Relaxed structures from a DFT study of Y on Al's site next to interstitial H in Al2O3 (R-3c)

They can include metastable forms and reference structures, such as a clean host or a free molecule. Learned potentials proposed many of the starting structures, and made any amorphous part.

A periodic cell (Al75HO114Y, charge +1), relaxed in r2SCAN:
191
Lattice="4.7594 10.9914 -4.332 7.1392 -9.6175 -4.332 -11.8986 -1.3739 -4.332" pbc="T T T"
O -0.741 -1.484 -11.911
O 1.622 0.122 -11.879
O -0.935 1.374 -11.907
Al -0.023 0.002 -11.06
Al -0.003 -2.733 -10.593
Al -2.391 1.367 -10.583
Al 2.359 1.36 -10.578
O -3.835 -4.125 -9.755
O -1.652 -2.859 -9.757
O 3.122 -2.84 -9.765
O -4.034 -1.259 -9.77
O 5.489 -1.26 -9.764
O 3.305 -0.002 -9.761
O 5.487 1.258 -9.763
O 3.114 2.842 -9.767
O -1.65 -5.377 -9.747
O 0.932 -4.085 -9.745
O 0.723 -1.258 -9.743
O -1.467 -0.002 -9.745
O -4.053 1.252 -9.744
O 0.72 1.263 -9.736
O -1.658 2.835 -9.736
O -3.843 4.117 -9.742
O 0.929 4.107 -9.747
O -1.645 5.328 -9.737
Al -4.757 -5.5 -8.909
Al 0.001 -5.43 -8.893
Al -2.379 -1.378 -8.916
Al 2.377 -1.373 -8.913
Al 7.141 -1.382 -8.919
Al -4.77 2.75 -8.906
Al -0.002 2.741 -8.904
Al 4.759 2.746 -8.929
Al -2.386 6.775 -8.876
Al -4.792 -8.237 -8.417
Al -2.379 -4.131 -8.434
Al 2.389 -4.112 -8.42
Al -4.747 -0.005 -8.423
Al -0.003 -0.002 -8.418
Al 4.76 -0.005 -8.428
Al 9.514 0.002 -8.425
Al -2.374 4.09 -8.419
Al 2.377 4.116 -8.426
Al -4.825 8.252 -8.428
O -5.641 -1.424 -7.662
O -3.102 8.164 -7.662
O -0.904 -9.635 -7.642
O -3.118 -8.35 -7.581
O -5.493 -6.767 -7.573
O -0.725 -6.742 -7.569
O -3.296 -5.509 -7.594
O 1.465 -5.474 -7.565
O -5.484 -4.261 -7.601
O -0.731 -4.224 -7.584
O 4.035 -4.232 -7.586
O -3.089 -2.642 -7.599
O 1.654 -2.63 -7.586
O 6.412 -2.638 -7.596
O -0.923 -1.372 -7.582
O 3.841 -1.373 -7.585
O 8.593 -1.374 -7.59
O -3.11 -0.112 -7.58
O 1.656 -0.112 -7.586
O 6.402 -0.109 -7.581
O -5.497 1.505 -7.58
O -0.728 1.48 -7.575
O 4.03 1.484 -7.598
O 8.786 1.482 -7.583
O -3.3 2.742 -7.574
O 1.462 2.743 -7.586
O 6.213 2.734 -7.579
O -5.48 4.024 -7.588
O -0.725 3.998 -7.576
O 4.032 4.007 -7.593
O 8.782 4.004 -7.565
O -7.87 5.612 -7.588
O -3.108 5.597 -7.58
O 1.659 5.596 -7.577
O -5.69 6.873 -7.587
O -0.913 6.838 -7.538
Al -4.705 -2.809 -6.775
Al 4.762 -2.76 -6.756
Al 2.383 1.37 -6.769
Al -7.142 -6.884 -6.729
Al -2.378 -6.867 -6.737
Al 2.395 -6.842 -6.717
Al 0.001 -2.742 -6.745
Al 9.523 -2.744 -6.746
Al -2.371 1.37 -6.734
Al 7.147 1.366 -6.749
Al -4.764 5.513 -6.739
Al 0.013 5.476 -6.727
Al 4.758 5.497 -6.745
Al -2.379 9.611 -6.739
Al -7.087 1.573 -6.625
Al -4.752 -5.516 -6.251
Al 0.008 -5.494 -6.25
Al 4.76 -5.496 -6.252
Al -2.382 -1.376 -6.263
Al 2.38 -1.381 -6.261
Al 7.155 -1.386 -6.278
Al -0.001 2.748 -6.263
Al -9.535 2.762 -6.257
Al 4.754 2.763 -6.31
Al 2.374 6.863 -6.262
Al 7.138 6.864 -6.258
Al 2.384 -9.594 -6.238
Al -4.717 2.785 -6.247
Al -2.358 6.856 -6.246
Y -7.104 -1.377 -5.929
O 5.505 -1.539 -5.451
O 3.114 -8.126 -5.393
O 0.926 -6.866 -5.405
O 5.666 -6.864 -5.407
O -1.634 -5.627 -5.413
O 3.11 -5.606 -5.408
O 7.865 -5.607 -5.415
O -3.94 -4.057 -5.441
O -8.783 -3.989 -5.437
O 0.722 -4.008 -5.418
O 5.488 -4.027 -5.415
O -6.055 -3.042 -5.388
O 3.299 -2.767 -5.433
O -1.455 -2.745 -5.419
O -9.099 -1.463 -5.411
O -4.061 -1.485 -5.438
O 0.731 -1.485 -5.42
O -1.658 0.108 -5.416
O 3.117 0.118 -5.411
O -6.257 0.417 -5.36
O -8.579 1.383 -5.419
O -3.798 1.41 -5.402
O 0.909 1.365 -5.43
O 5.619 1.372 -5.377
O -1.635 2.644 -5.408
O 3.102 2.648 -5.433
O -6.385 2.773 -5.404
O 0.734 4.227 -5.414
O 5.48 4.224 -5.42
O -4.014 4.259 -5.413
O -1.451 5.486 -5.404
O 3.305 5.499 -5.421
O 0.735 6.75 -5.413
O 5.487 6.753 -5.419
O 3.084 8.35 -5.418
O 0.903 9.618 -5.432
Al 4.757 -8.244 -4.565
Al -2.344 -4.142 -4.58
Al 2.367 -4.128 -4.58
Al 4.784 -0.141 -4.615
Al -0.021 -0.017 -4.58
Al -2.37 4.127 -4.565
Al 2.381 4.139 -4.579
Al 4.727 8.228 -4.581
Al -4.677 0.046 -4.537
Al -9.594 0.052 -4.544
Al 2.38 -6.873 -4.079
Al -4.727 -2.813 -4.087
Al -0.011 -2.75 -4.101
Al 4.747 -2.798 -4.099
Al -2.358 1.399 -4.085
Al 2.287 1.389 -4.148
H 4.526 1.862 -4.114
Al 0.001 5.493 -4.088
Al 4.768 5.514 -4.102
Al -7.1 1.428 -4.021
O -0.921 -4.125 -3.254
O -3.102 -2.865 -3.253
O 1.634 -2.878 -3.263
O -5.52 -1.27 -3.33
O -0.74 -1.262 -3.261
O 3.97 -1.284 -3.328
O 1.441 0.008 -3.273
O 4.043 1.47 -3.347
O 1.645 2.863 -3.252
O 1.647 -5.391 -3.247
O 3.831 -4.136 -3.242
O -3.294 0.007 -3.246
O -5.46 1.289 -3.188
O -0.729 1.265 -3.247
O -3.102 2.869 -3.241
O -0.918 4.124 -3.243
O 3.84 4.16 -3.245
O 1.651 5.385 -3.25
Al -2.383 -1.381 -2.407
Al 2.315 -1.395 -2.444
Al -0.01 2.753 -2.4
Al -0.02 0.001 -1.918
O 0.846 -1.422 -1.108
O -1.667 -0.113 -1.084
O 0.683 1.506 -1.077

A periodic cell (Al75HO114Y, charge -1), relaxed in r2SCAN:
191
Lattice="4.7594 10.9914 -4.332 7.1392 -9.6175 -4.332 -11.8986 -1.3739 -4.332" pbc="T T T"
O -0.729 -1.487 -11.91
O 1.64 0.111 -11.918
O -0.924 1.378 -11.909
Al -0.001 0.002 -11.076
Al 0.004 -2.742 -10.591
Al -2.382 1.37 -10.578
Al 2.379 1.372 -10.588
O -1.646 -5.371 -9.752
O -3.841 -4.129 -9.752
O -1.643 -2.859 -9.765
O 3.112 -2.84 -9.753
O 0.741 -1.265 -9.751
O -1.43 -0.007 -9.769
O -1.644 2.859 -9.752
O -3.843 4.129 -9.765
O -1.666 5.381 -9.752
O 0.922 -4.112 -9.745
O -4.035 -1.272 -9.73
O 5.474 -1.281 -9.709
O 3.3 0 -9.743
O -4.021 1.263 -9.73
O 0.737 1.258 -9.745
O 5.487 1.251 -9.723
O 3.114 2.855 -9.744
O 0.925 4.095 -9.749
Al -4.77 -5.494 -8.905
Al 0.009 -5.492 -8.905
Al -2.376 -1.373 -8.938
Al 2.386 -1.369 -8.905
Al 7.14 -1.368 -8.896
Al 0.002 2.737 -8.905
Al 4.764 2.743 -8.896
Al -4.763 2.751 -8.938
Al -2.388 6.876 -8.905
Al -4.768 -8.247 -8.421
Al -2.372 -4.136 -8.437
Al 2.389 -4.121 -8.428
Al 0.007 -0.011 -8.428
Al 4.77 -0.001 -8.407
Al 9.514 0.01 -8.407
Al -2.372 4.136 -8.437
Al 2.386 4.117 -8.421
Al -4.766 8.252 -8.428
Al -4.76 0 -8.218
O -5.763 -1.524 -7.651
O -2.939 -0.107 -7.651
O -5.578 1.63 -7.651
O -0.949 -9.623 -7.561
O -3.124 -8.357 -7.571
O -5.498 -6.771 -7.578
O -0.749 -6.741 -7.572
O -3.305 -5.51 -7.592
O 1.461 -5.492 -7.581
O -5.499 -4.265 -7.584
O -0.722 -4.243 -7.587
O 4.035 -4.224 -7.586
O -3.089 -2.661 -7.628
O 1.667 -2.643 -7.583
O 6.414 -2.638 -7.577
O -0.867 -1.411 -7.589
O 3.835 -1.374 -7.578
O 8.598 -1.371 -7.576
O 1.654 -0.116 -7.586
O 6.412 -0.11 -7.559
O -0.697 1.492 -7.584
O 4.031 1.482 -7.576
O 8.787 1.487 -7.559
O 1.472 2.746 -7.578
O 6.217 2.744 -7.559
O -3.291 2.778 -7.628
O -0.716 4.014 -7.592
O 4.027 4.007 -7.577
O 8.786 4.01 -7.576
O -5.484 4.077 -7.589
O -7.867 5.612 -7.586
O -3.105 5.618 -7.587
O 1.659 5.595 -7.571
O -0.927 6.843 -7.572
O -5.685 6.887 -7.583
O -3.114 8.133 -7.581
O 1.552 -8.305 -7.475
Al -4.74 -2.807 -6.756
Al -7.2 1.385 -6.756
Al -2.34 1.42 -6.756
Al -7.153 -6.874 -6.744
Al -2.392 -6.873 -6.735
Al 2.37 -6.861 -6.716
Al 0.032 -2.777 -6.743
Al 4.761 -2.749 -6.744
Al 9.522 -2.735 -6.744
Al 2.389 1.364 -6.744
Al 7.139 1.374 -6.663
Al -4.752 5.538 -6.743
Al 0.008 5.487 -6.735
Al 4.757 5.494 -6.744
Al -2.383 9.605 -6.716
H -4.76 0 -6.624
Al 2.379 -9.618 -6.253
Al -4.772 -5.542 -6.257
Al -0.004 -5.504 -6.251
Al 4.757 -5.495 -6.256
Al -7.212 -1.417 -6.311
Al -2.307 -1.416 -6.311
Al 2.382 -1.381 -6.259
Al -9.553 2.781 -6.257
Al -4.761 2.832 -6.311
Al 0.045 2.76 -6.257
Al -2.372 6.87 -6.251
Al 2.381 6.87 -6.256
Al 7.131 6.87 -6.259
Al 7.136 -1.371 -6.246
Al 4.763 2.748 -6.246
O 3.099 -8.126 -5.391
O 5.675 -6.873 -5.412
O 0.912 -6.849 -5.377
O -1.653 -5.616 -5.413
O 3.109 -5.607 -5.411
O 7.843 -5.597 -5.417
O -4.046 -4.126 -5.395
O -8.8 -4.015 -5.413
O 0.743 -4.023 -5.421
O 5.48 -4.016 -5.413
O -1.417 -2.783 -5.427
O 3.293 -2.758 -5.419
O -6.215 -2.737 -5.405
O -3.866 -1.785 -5.448
O -8.841 -1.504 -5.426
O 0.737 -1.491 -5.413
O 5.468 -1.507 -5.437
O -6.752 0.118 -5.448
O -1.663 0.108 -5.405
O 3.104 0.103 -5.433
O -8.69 1.444 -5.395
O 0.931 1.363 -5.42
O 5.675 1.381 -5.398
O -3.661 1.666 -5.448
O -6.402 2.628 -5.405
O 3.104 2.642 -5.42
O -1.544 2.681 -5.395
O 0.749 4.249 -5.418
O -4.022 4.286 -5.427
O 5.48 4.261 -5.437
O -1.45 5.498 -5.413
O 3.3 5.505 -5.413
O 0.729 6.764 -5.412
O 5.483 6.77 -5.419
O 3.108 8.353 -5.411
O 0.931 9.622 -5.391
Y -4.76 0 -4.794
Al 4.753 -8.246 -4.564
Al -2.381 -4.134 -4.581
Al 2.38 -4.131 -4.573
Al -9.53 0.006 -4.581
Al -0.002 -0.01 -4.573
Al 4.757 -0.004 -4.606
Al -2.37 4.127 -4.581
Al 2.386 4.129 -4.573
Al 4.751 8.247 -4.573
Al 2.373 -6.879 -4.075
Al -4.741 -2.818 -4.068
Al -0.005 -2.758 -4.096
Al 4.746 -2.75 -4.096
Al -7.209 1.392 -4.068
Al -2.33 1.424 -4.068
Al 2.363 1.374 -4.105
Al 0 5.504 -4.089
Al 4.764 5.507 -4.096
O -0.917 -4.131 -3.254
O 3.832 -4.123 -3.254
O 1.636 -2.871 -3.251
O 3.97 -1.292 -3.257
O 1.445 -0.002 -3.255
O 3.999 1.256 -3.296
O 1.64 2.868 -3.26
O 3.815 4.146 -3.252
O 1.651 -5.383 -3.246
O -3.092 -2.88 -3.229
O -0.728 -1.268 -3.249
O -0.705 1.271 -3.24
O -3.1 2.884 -3.229
O -0.916 4.135 -3.239
O 1.644 5.398 -3.246
O -5.484 -1.373 -3.143
O -3.209 0.06 -3.143
Al -2.369 -1.371 -2.384
Al 2.338 -1.388 -2.411
Al 0.003 2.759 -2.403
Al -0.005 0.007 -1.919
O 0.903 -1.381 -1.089
O 0.722 1.491 -1.081
O -1.629 -0.114 -1.045
